Simulation summary

1. amorphous SiO2 film surface with an areal OH density of 4.1/nm², reaction O-[C4H12NSi]* + HfCp2Cl2 → O-Hf(C5H5)2Cl* + [C4H12NSi]Cl (HfCp2Cl2 = dichlorobis(cyclopentadienyl)hafnium) at a full inhibitor layer of bis(dimethylamino)dimethylsilane (bound by SiMe2(NMe2)2 + H* → SiC4H12N* + C2H7N; 2.1 per nm²), less one molecule per cell,, in-plane cell area 1.45 nm²: rev-vdW-DF2//r2SCAN+rVV10 (remark: not checked against measurements; a spectator ligand has slipped on or left its metal; one patch of a glass that a learned potential made; the reference layer relaxed to a lower form; the slab has a lower form) transition-state energy referenced to the reactants at infinite separation 2.15 eV, activation energy from the adsorbed state 2.96 eV